First-principles data

r2SCAN+SOC run on Nb2VAu (P4/mmm), (110) surface, 11.4 Å film finished: surface energy = 1.97 J/m2
GGA-PBEsol run on CaYS2 (P6_3/mmc), (11-20) surface, 5.8 Å film finished: surface energy = 1.10 J/m2
vdW-DF3-opt2 run on Zr3AuC (Cmcm), (110) surface, 12.9 Å film (remark: doubtful: it includes the strain energy of another functional's geometry) finished: surface energy = 2.21 J/m2
GGA-PBEsol run on Y2ScAlN4 (C2/m), (010) surface, 6.5 Å film (remark: doubtful: the cells may differ in a second way, such as a distortion that only some of them made, so their differences needn't come from the stated change) finished: surface energy = 1.97 J/m2